thermal ALD of Ru on Ru(0001) from Ru(C2H5)Cp(CO)2, then HI, then H2 (doses: 10 Pa for 2 s then 100 Pa for 10 s then 100 Pa for 10 s, with 5 s purges) was studied in a mean-field microkinetic model on RPBE//rev-vdW-DF2 (worse than guessing on published processes) (remark: this model missed its lab check; the model has no sink for the precursor's carbon, so any that stays limits growth; no growth of Ru, with solid C favoured; that may be false, as this functional puts deposition too far uphill; not yet steady), where its net Ru growth per cycle at 100 °C equals 0.013 atoms/nm² and its net Ru growth per cycle at 200 °C equals 0.016 atoms/nm².
Within a mean-field microkinetic model on r²SCAN+rVV10//rev-vdW-DF2 (worse than guessing on published processes), RuSi growth by thermal ALD on CsCl-type RuSi(110) with Ru/Si termination (Ru₃(CO)₁₂ pulsed first, SiH₂I₂ second) (doses: 10 Pa for 2 s then 100 Pa for 10 s, with 5 s purges) (remark: this model missed its lab check; growth from the precursor alone may be false; the model has no sink for the precursor's carbon, so any that stays limits growth; some by-products' volatility is assumed; no growth of RuSi, with solid SiC favoured; that may be false, as this functional puts deposition too far uphill) is found to have a net Ru growth per cycle at 100 °C of 0.11 atoms/nm² and a net Si growth per cycle at 100 °C of 0.17 atoms/nm².